In experiments on undoped As2Te3 (monoclinic, C2/m), the band gap is 1.0 eV (0 K). With LAK, we obtain for Al replacing As (3-fold site) in alpha-As₂Te₃ (1 in 12) a theoretical max. energy gap near E_F of 0.625 eV and a theoretical energy of the lowest unoccupied state relative to the highest occupied state of 0.625 eV.

With PBEsol, we obtain for Mo5Cr3N8 (P3m1) an elastic stiffness constant C33 of 828.7 GPa, an elastic stiffness constant C44 of 231.2 GPa and a Voigt-Reuss-Hill Poisson ratio ν_VRH of 0.243.

With vdW-DF, we obtain for a neutral Ti-site vacancy (site 4 of 4) in Al11 Nb1 Ti4 (P4mm) (64-atom cell) a density of states N(E) averaged over approximately E_F ± 0.4 eV of 0.417 states/eV per atom.

Calculations on Cl replacing I in ordered CsBr₀.₆I₀.₄ (C2/m) (1 in 6) with HSE06 yield a unit-cell parameter a of 18.90 Å, a b-axis length of 5.175 Å, a cell length c of 13.56 Å, a mean dopant-site bond length (CN = 7) of 3.880 Å and a relative change in mean atomic volume of -1.943 %.

With SevenNet-l3i5 (machine-learned potential), we obtain for a neutral Se-on-Te antisite (next to 3 Ge) in Sn2Ge3Se2Te3 (R3m) (40-atom cell, from the pure elements) a defect formation enthalpy ΔH_f of -0.2 eV.

With r²SCAN+SOC, we obtain for the (10-10) surface of Zr2RuGa3 (P63/mmc) (13.5 Å film) a density of states N(E) averaged over approximately E_F ± 0.2 eV of 0.740 states/eV per atom.

Calculations on KLaHfZrO6 (Cm) with vdW-DF2 yield an average volume per atom of 20 Å³/atom.

With HISS+SOC, we obtain for LiZrRhSn (F-43m) a theoretical direct gap E_g,dir of 2.337 eV.

Calculations on a (010)-oriented Pb4 S5 Sn1 surface (C2/m) (8.3 Å film) with LDA yield an E_vac − E_CBM of 3.7 eV.

With PET-OMat-S (machine-learned potential), we obtain for Fe replacing Ni in Ni1 Ta3 (Pm-3n) (1 in 8) a substitutional energy of 0.0 eV.

Calculations on a (010)-oriented In2 S3 surface (P2₁/m) (13.6 Å film) with HISS (remark: doubtful: it includes the strain energy of another functional's geometry) yield a surface energy per unit area of 0.4 J/m2.

Calculations on Cu replacing Fe in L21 Co₂FeAl (1 in 8) with PET-OMat-S (machine-learned potential) yield a substitutional energy of 0.8 eV.

Calculations on ordered Cs₁.₅K₀.₅In₃ (I-4m2) with PBEsol yield a θ_D from the mean sound velocity of 146.1 K.

Calculations on a (110)-oriented Be1 N2 O1 Sr3 surface (P4/mmm) (7.9 Å film) with r2SCAN yield an ionization potential of 2.9 eV.

With HSE06, we obtain for the (100) surface of RbICl (P-1) (18.3 Å film) an E_vac − E_CBM of 3.1 eV.

Calculations on a neutral As antisite on the Zn site in As3 Hf1 La1 Zn1 (P2₁/m) (24-atom cell) with PBEsol yield a density of states N(E) averaged over approximately E_F ± 0.4 eV of 0.277 states/eV per atom.